{"formula": "magnesium cadmium zinc sulfide MgCd2Zn5S8", "sg": "No. 156", "xc": "AK13", "CBM effective mass [m0]": 0.33}
{"formula": "Pb4ZnSe2Te3", "sg": "No. 160", "xc": "HISS", "CBM effective mass [m0]": 0.21}